According to DFT-HSE06, a (01-12) slab of MgNiO3 (R-3, rhombohedral) (O termination above O and Mg, from the bulk band edges) has an E_vac − E_CBM of 4.55 eV.
According to r²SCAN+rVV10, a (010) slab of CsErSiS4 (P2_12_12_1, orthorhombic) (a half layer of S termination above S, from the bulk band edges) (remark: 4f levels left out) has an E_vac − E_CBM of 2.88 eV.
According to DFT-HSE06, a (010) slab of ZnSiAsP (Cc, monoclinic) (SiP termination above ZnAs, from the bulk band edges) has an E_vac − E_CBM of 3.81 eV.
According to DFT-r2SCAN, a (100) slab of RhSiTe (P2_1/c, monoclinic) (Te termination above Rh, from the bulk band edges) has an E_vac − E_CBM of 4.55 eV.